Simulation summary

r²SCAN+rVV10 with HSE06's edges predicts that tetragonal InMoZr$_{2}$ (P4/mmm) (partner: GaN(10-10), face: (1 1 0)) has an electron barrier height Φ$_{e}$ of the Schottky contact to GaN(10$\bar{1}$0), calculated with r2SCAN+rVV10 and HSE06 band-edge positions of 1.55 eV and a hole Schottky barrier in contact with GaN(10$\bar{1}$0) from r2SCAN+rVV10 using HSE06 band edges of 1.70 eV.